{"compound": "hexagonal ScHf5", "space_group": "P-62m, hexagonal", "system": "(10-10) surface plane, 4.8 Å thick film", "method": "GGA-PBE", "workfunction [eV]": 2.83}